Relaxed structures from a DFT study of Al(CH3)3 adsorbed on Ru(0001) precovered with 5.9 Cl per nm²

They can include metastable forms and reference structures, such as a clean host or a free molecule. Learned potentials proposed many of the starting structures, and made any amorphous part.

A slab (AlC3Cl6H9Ru64), relaxed in rev-vdW-DF2 with the first 32 atoms held:
83
Lattice="10.8425 0 0 -5.4212 9.3898 0 0 0 25" pbc="T T F"
Ru 0 1.565 6
Ru 2.711 1.565 6
Ru 5.421 1.565 6
Ru 8.132 1.565 6
Ru -1.355 3.912 6
Ru 1.355 3.912 6
Ru 4.066 3.912 6
Ru 6.777 3.912 6
Ru -2.711 6.26 6
Ru 0 6.26 6
Ru 2.711 6.26 6
Ru 5.421 6.26 6
Ru -4.066 8.607 6
Ru -1.355 8.607 6
Ru 1.355 8.607 6
Ru 4.066 8.607 6
Ru 1.355 0.783 8.138
Ru 4.066 0.783 8.138
Ru 6.777 0.783 8.138
Ru 9.487 0.783 8.138
Ru 0 3.13 8.138
Ru 2.711 3.13 8.138
Ru 5.421 3.13 8.138
Ru 8.132 3.13 8.138
Ru -1.355 5.477 8.138
Ru 1.355 5.477 8.138
Ru 4.066 5.477 8.138
Ru 6.777 5.477 8.138
Ru -2.711 7.825 8.138
Ru 0 7.825 8.138
Ru 2.711 7.825 8.138
Ru 5.421 7.825 8.138
Ru 0.003 1.577 10.267
Ru 2.715 1.568 10.256
Ru 5.426 1.553 10.259
Ru 8.142 1.554 10.257
Ru -1.341 3.921 10.278
Ru 1.356 3.926 10.281
Ru 4.063 3.915 10.263
Ru 6.786 3.916 10.256
Ru -2.695 6.257 10.274
Ru 0.007 6.255 10.325
Ru 2.7 6.261 10.284
Ru 5.42 6.26 10.256
Ru -4.058 8.599 10.253
Ru -1.341 8.592 10.279
Ru 1.355 8.588 10.284
Ru 4.053 8.6 10.28
Ru 1.357 0.756 12.29
Ru 4.046 0.808 12.307
Ru 6.789 0.802 12.298
Ru 9.524 0.802 12.328
Ru -0.003 3.108 12.325
Ru 2.725 3.091 12.31
Ru 5.435 3.121 12.277
Ru 8.115 3.109 12.29
Ru 4.103 5.484 12.308
Ru 6.737 5.485 12.303
Ru -2.729 7.832 12.31
Ru 5.445 7.845 12.301
Ru -1.425 5.442 12.391
Ru 1.415 5.439 12.4
Ru 2.732 7.845 12.351
Ru -0.005 7.896 12.413
Cl 6.933 2.239 14.289
H -2.551 4.862 14.34
Al -0.009 6.245 14.303
Cl -3.949 8.481 14.306
Cl -0.441 2.04 14.414
Cl 3.46 2.023 14.375
H 2.542 4.864 14.351
Cl 5.396 5.296 14.365
Cl 3.219 8.264 14.603
H 0.443 9.171 14.681
C -0.148 8.252 14.751
C 1.634 5.238 14.865
C -1.725 5.376 14.875
H -1.175 8.489 15.05
H 1.223 4.362 15.392
H -2.232 6.175 15.439
H -1.332 4.589 15.541
H 2.057 5.986 15.56
H 0.357 7.779 15.638

A slab (AlC3Cl6H9Ru64), relaxed in rev-vdW-DF2 with the first 32 atoms held:
83
Lattice="10.8425 0 0 -5.4212 9.3898 0 0 0 25" pbc="T T F"
Ru 0 1.565 6
Ru 2.711 1.565 6
Ru 5.421 1.565 6
Ru 8.132 1.565 6
Ru -1.355 3.912 6
Ru 1.355 3.912 6
Ru 4.066 3.912 6
Ru 6.777 3.912 6
Ru -2.711 6.26 6
Ru 0 6.26 6
Ru 2.711 6.26 6
Ru 5.421 6.26 6
Ru -4.066 8.607 6
Ru -1.355 8.607 6
Ru 1.355 8.607 6
Ru 4.066 8.607 6
Ru 1.355 0.783 8.138
Ru 4.066 0.783 8.138
Ru 6.777 0.783 8.138
Ru 9.487 0.783 8.138
Ru 0 3.13 8.138
Ru 2.711 3.13 8.138
Ru 5.421 3.13 8.138
Ru 8.132 3.13 8.138
Ru -1.355 5.477 8.138
Ru 1.355 5.477 8.138
Ru 4.066 5.477 8.138
Ru 6.777 5.477 8.138
Ru -2.711 7.825 8.138
Ru 0 7.825 8.138
Ru 2.711 7.825 8.138
Ru 5.421 7.825 8.138
Ru 0.001 1.581 10.279
Ru 2.711 1.566 10.258
Ru 5.422 1.555 10.257
Ru 8.148 1.564 10.256
Ru -1.338 3.92 10.284
Ru 1.351 3.921 10.286
Ru 4.062 3.913 10.264
Ru 6.789 3.914 10.259
Ru -2.692 6.257 10.277
Ru 0.006 6.254 10.323
Ru 2.698 6.254 10.279
Ru 5.421 6.255 10.254
Ru -4.055 8.604 10.253
Ru -1.342 8.595 10.277
Ru 1.352 8.59 10.279
Ru 4.059 8.599 10.266
Ru 9.489 0.741 12.324
Ru 1.349 0.751 12.301
Ru 4.046 0.81 12.306
Ru 6.786 0.808 12.29
Ru 2.724 3.095 12.31
Ru 5.436 3.123 12.278
Ru 8.121 3.109 12.299
Ru 4.106 5.486 12.307
Ru 6.739 5.484 12.304
Ru -2.726 7.838 12.31
Ru 2.731 7.841 12.324
Ru 5.444 7.835 12.289
Ru -0.004 3.102 12.353
Ru -1.42 5.448 12.396
Ru 1.419 5.448 12.4
Ru -0.002 7.907 12.411
Cl 6.973 2.289 14.291
Al 0.001 6.272 14.299
Cl -3.89 8.578 14.307
Cl 3.562 2.083 14.363
H 2.496 4.811 14.363
H -2.514 4.856 14.379
Cl 5.395 5.399 14.373
Cl 3.459 8.769 14.408
Cl -0.089 2.5 14.61
C -0.085 8.298 14.735
H 0.655 9.103 14.759
C 1.724 5.421 14.872
C -1.733 5.457 14.885
H -1.085 8.685 14.962
H 2.282 6.227 15.374
H -2.273 6.279 15.379
H -1.317 4.734 15.61
H 1.294 4.697 15.589
H 0.216 7.728 15.663

A slab (AlC3Cl6H9Ru64), relaxed in rev-vdW-DF2 with the first 32 atoms held:
83
Lattice="10.8425 0 0 -5.4212 9.3898 0 0 0 25" pbc="T T F"
Ru 0 1.565 6
Ru 2.711 1.565 6
Ru 5.421 1.565 6
Ru 8.132 1.565 6
Ru -1.355 3.912 6
Ru 1.355 3.912 6
Ru 4.066 3.912 6
Ru 6.777 3.912 6
Ru -2.711 6.26 6
Ru 0 6.26 6
Ru 2.711 6.26 6
Ru 5.421 6.26 6
Ru -4.066 8.607 6
Ru -1.355 8.607 6
Ru 1.355 8.607 6
Ru 4.066 8.607 6
Ru 1.355 0.783 8.138
Ru 4.066 0.783 8.138
Ru 6.777 0.783 8.138
Ru 9.487 0.783 8.138
Ru 0 3.13 8.138
Ru 2.711 3.13 8.138
Ru 5.421 3.13 8.138
Ru 8.132 3.13 8.138
Ru -1.355 5.477 8.138
Ru 1.355 5.477 8.138
Ru 4.066 5.477 8.138
Ru 6.777 5.477 8.138
Ru -2.711 7.825 8.138
Ru 0 7.825 8.138
Ru 2.711 7.825 8.138
Ru 5.421 7.825 8.138
Ru -1.341 3.923 10.247
Ru -2.693 6.255 10.247
Ru 0.001 1.572 10.266
Ru 2.715 1.567 10.262
Ru 5.427 1.554 10.264
Ru 8.143 1.554 10.256
Ru 1.357 3.929 10.285
Ru 4.064 3.917 10.268
Ru 6.786 3.916 10.264
Ru 0.003 6.254 10.291
Ru 2.697 6.258 10.286
Ru 5.421 6.261 10.257
Ru -4.06 8.601 10.254
Ru -1.34 8.595 10.284
Ru 1.353 8.586 10.283
Ru 4.054 8.6 10.282
Ru 1.356 0.756 12.297
Ru 4.047 0.809 12.311
Ru 6.795 0.801 12.302
Ru 9.523 0.802 12.334
Ru -0.016 3.129 12.326
Ru 2.725 3.099 12.314
Ru 5.438 3.122 12.285
Ru 8.13 3.142 12.307
Ru -1.415 5.445 12.306
Ru 4.105 5.486 12.314
Ru 6.774 5.479 12.323
Ru -2.713 7.809 12.318
Ru 5.447 7.843 12.31
Ru 1.368 5.454 12.433
Ru -0.015 7.849 12.427
Ru 2.731 7.839 12.354
Cl 6.979 2.256 14.288
Cl -3.911 8.479 14.303
Cl -0.385 2.005 14.397
Cl 3.49 2.046 14.376
Cl 5.451 5.291 14.364
Al -0.184 6.161 14.42
H 2.766 5.049 14.544
H 0.326 9.275 14.55
Cl 3.27 8.248 14.59
C 1.692 5.216 14.696
C -0.086 8.267 14.682
H -1.086 8.376 15.128
H 1.284 4.306 15.16
H 1.726 6.039 15.445
H 0.62 7.871 15.449
H -1.451 4.454 15.877
C -1.304 5.543 15.914
H -2.294 6.023 15.885
H -0.825 5.796 16.875

A slab (AlC3Cl6H9Ru64), relaxed in rev-vdW-DF2 with the first 32 atoms held:
83
Lattice="10.8425 0 0 -5.4212 9.3898 0 0 0 25" pbc="T T F"
Ru 0 1.565 6
Ru 2.711 1.565 6
Ru 5.421 1.565 6
Ru 8.132 1.565 6
Ru -1.355 3.912 6
Ru 1.355 3.912 6
Ru 4.066 3.912 6
Ru 6.777 3.912 6
Ru -2.711 6.26 6
Ru 0 6.26 6
Ru 2.711 6.26 6
Ru 5.421 6.26 6
Ru -4.066 8.607 6
Ru -1.355 8.607 6
Ru 1.355 8.607 6
Ru 4.066 8.607 6
Ru 1.355 0.783 8.138
Ru 4.066 0.783 8.138
Ru 6.777 0.783 8.138
Ru 9.487 0.783 8.138
Ru 0 3.13 8.138
Ru 2.711 3.13 8.138
Ru 5.421 3.13 8.138
Ru 8.132 3.13 8.138
Ru -1.355 5.477 8.138
Ru 1.355 5.477 8.138
Ru 4.066 5.477 8.138
Ru 6.777 5.477 8.138
Ru -2.711 7.825 8.138
Ru 0 7.825 8.138
Ru 2.711 7.825 8.138
Ru 5.421 7.825 8.138
Ru 0.008 6.254 10.249
Ru 0.003 1.555 10.272
Ru 2.723 1.554 10.267
Ru 5.417 1.561 10.279
Ru 8.144 1.562 10.268
Ru -1.356 3.906 10.272
Ru 1.365 3.913 10.264
Ru 4.07 3.898 10.281
Ru 6.776 3.91 10.254
Ru 2.717 6.246 10.269
Ru -2.707 6.268 10.282
Ru 5.433 6.261 10.261
Ru -4.055 8.607 10.298
Ru -1.356 8.61 10.29
Ru 1.352 8.609 10.277
Ru 4.081 8.61 10.271
Ru 1.351 0.804 12.326
Ru 6.809 0.787 12.319
Ru 9.453 0.789 12.34
Ru 0.012 3.111 12.305
Ru 2.69 3.118 12.322
Ru 5.446 3.142 12.327
Ru 8.111 3.147 12.316
Ru -1.321 5.488 12.31
Ru 1.34 5.481 12.315
Ru 4.069 5.489 12.309
Ru 6.784 5.454 12.31
Ru -0.003 7.787 12.318
Ru 2.729 7.803 12.298
Ru 5.403 7.803 12.323
Ru 4.102 0.793 12.364
Ru -2.723 7.822 12.375
Cl 1.286 2.406 14.271
Cl 6.771 3.966 14.286
Cl 0.067 6.199 14.272
Cl 4.139 6.923 14.282
Cl 8.11 0.648 14.392
C 4.306 0.798 14.53
H 3.219 0.82 14.722
H -0.565 9.249 14.707
Cl -3.026 7.588 14.865
H 4.817 1.659 14.978
Al -1.937 8.964 16.342
H 0.475 7.991 16.551
H 1.211 0.75 16.739
C -0.397 8.122 17.208
C 2.145 0.625 17.305
H 2.522 1.63 17.556
H -0.664 7.127 17.6
H -0.078 8.735 18.066
H 1.895 0.127 18.256

A slab (AlC3Cl6H9Ru64), relaxed in rev-vdW-DF2 with the first 32 atoms held:
83
Lattice="10.8425 0 0 -5.4212 9.3898 0 0 0 25" pbc="T T F"
Ru 0 1.565 6
Ru 2.711 1.565 6
Ru 5.421 1.565 6
Ru 8.132 1.565 6
Ru -1.355 3.912 6
Ru 1.355 3.912 6
Ru 4.066 3.912 6
Ru 6.777 3.912 6
Ru -2.711 6.26 6
Ru 0 6.26 6
Ru 2.711 6.26 6
Ru 5.421 6.26 6
Ru -4.066 8.607 6
Ru -1.355 8.607 6
Ru 1.355 8.607 6
Ru 4.066 8.607 6
Ru 1.355 0.783 8.138
Ru 4.066 0.783 8.138
Ru 6.777 0.783 8.138
Ru 9.487 0.783 8.138
Ru 0 3.13 8.138
Ru 2.711 3.13 8.138
Ru 5.421 3.13 8.138
Ru 8.132 3.13 8.138
Ru -1.355 5.477 8.138
Ru 1.355 5.477 8.138
Ru 4.066 5.477 8.138
Ru 6.777 5.477 8.138
Ru -2.711 7.825 8.138
Ru 0 7.825 8.138
Ru 2.711 7.825 8.138
Ru 5.421 7.825 8.138
Ru 8.133 1.576 10.247
Ru -1.366 3.911 10.247
Ru -0.004 1.566 10.265
Ru 2.722 1.57 10.263
Ru 5.429 1.579 10.283
Ru 1.363 3.921 10.259
Ru 4.088 3.914 10.281
Ru 6.785 3.908 10.29
Ru -2.72 6.246 10.284
Ru -0.002 6.249 10.268
Ru 2.725 6.249 10.282
Ru 5.434 6.242 10.285
Ru -4.065 8.595 10.267
Ru -1.354 8.602 10.26
Ru 1.364 8.61 10.255
Ru 4.069 8.6 10.257
Ru 4.053 0.747 12.31
Ru 1.357 0.794 12.283
Ru 6.795 0.788 12.317
Ru 9.489 0.775 12.323
Ru -0.007 3.119 12.31
Ru 2.689 3.132 12.303
Ru 8.187 3.094 12.306
Ru -1.348 5.456 12.325
Ru 1.327 5.495 12.341
Ru 4.045 5.484 12.347
Ru 0.024 7.837 12.297
Ru 2.686 7.835 12.314
Ru -2.689 7.851 12.312
Ru 5.399 7.851 12.313
Ru 5.407 3.103 12.429
Ru 6.791 5.498 12.432
Cl 1.332 2.572 14.29
Cl 1.388 8.806 14.302
Al 6.956 3.797 14.42
Cl -0.193 5.706 14.397
Cl -2.17 9.044 14.374
Cl 4.889 9.112 14.366
H 6.442 6.913 14.545
H 3.992 2.698 14.551
Cl 3.395 5.75 14.578
C 5.072 2.839 14.679
C 6.828 5.897 14.695
H 5.474 1.918 15.125
H -3.024 5.994 15.164
H 5.07 3.649 15.445
H 6.093 5.515 15.439
H 8.116 2.038 15.894
C 8.032 3.135 15.927
H -1.794 3.555 15.906
H 7.559 3.415 16.884

A slab (AlC3Cl6H9Ru64), relaxed in rev-vdW-DF2 with the first 32 atoms held:
83
Lattice="10.8425 0 0 -5.4212 9.3898 0 0 0 25" pbc="T T F"
Ru 0 1.565 6
Ru 2.711 1.565 6
Ru 5.421 1.565 6
Ru 8.132 1.565 6
Ru -1.355 3.912 6
Ru 1.355 3.912 6
Ru 4.066 3.912 6
Ru 6.777 3.912 6
Ru -2.711 6.26 6
Ru 0 6.26 6
Ru 2.711 6.26 6
Ru 5.421 6.26 6
Ru -4.066 8.607 6
Ru -1.355 8.607 6
Ru 1.355 8.607 6
Ru 4.066 8.607 6
Ru 1.355 0.783 8.138
Ru 4.066 0.783 8.138
Ru 6.777 0.783 8.138
Ru 9.487 0.783 8.138
Ru 0 3.13 8.138
Ru 2.711 3.13 8.138
Ru 5.421 3.13 8.138
Ru 8.132 3.13 8.138
Ru -1.355 5.477 8.138
Ru 1.355 5.477 8.138
Ru 4.066 5.477 8.138
Ru 6.777 5.477 8.138
Ru -2.711 7.825 8.138
Ru 0 7.825 8.138
Ru 2.711 7.825 8.138
Ru 5.421 7.825 8.138
Ru -1.351 3.909 10.249
Ru 0.007 1.561 10.269
Ru 2.715 1.553 10.29
Ru 5.422 1.556 10.253
Ru 8.137 1.554 10.28
Ru 1.363 3.9 10.279
Ru 4.074 3.912 10.267
Ru 6.776 3.906 10.276
Ru -2.701 6.261 10.264
Ru -0.004 6.266 10.269
Ru 2.73 6.261 10.268
Ru 5.42 6.259 10.279
Ru -4.055 8.61 10.275
Ru -1.358 8.612 10.28
Ru 1.367 8.607 10.268
Ru 4.07 8.609 10.286
Ru 1.323 0.795 12.345
Ru 4.088 0.786 12.336
Ru 6.766 0.793 12.326
Ru 9.515 0.777 12.338
Ru -0.026 3.147 12.319
Ru 2.732 3.143 12.328
Ru 5.425 3.098 12.319
Ru 8.166 3.147 12.32
Ru 4.056 5.431 12.34
Ru -1.36 5.453 12.314
Ru 1.354 5.506 12.294
Ru 6.778 5.492 12.312
Ru -2.725 7.802 12.33
Ru 0.012 7.816 12.314
Ru 2.683 7.821 12.332
Ru 5.432 7.804 12.324
Cl 5.45 1.493 14.271
Cl -1.36 3.978 14.274
Cl -3.965 6.952 14.27
Cl 1.308 7.179 14.276
Cl -0.013 0.659 14.383
Cl 3.256 4.37 14.401
H 6.57 4.135 15.335
H 4.374 7.029 16.055
C 6.39 4.101 16.424
H 6.677 3.094 16.767
Al 4.514 4.554 16.851
H 7.091 4.823 16.876
C 4.017 6.464 16.932
H 2.929 6.62 17.012
H 3.471 2.19 17.068
H 2.257 3.42 17.494
C 3.324 3.159 17.573
H 4.479 6.938 17.816
H 3.535 2.989 18.643
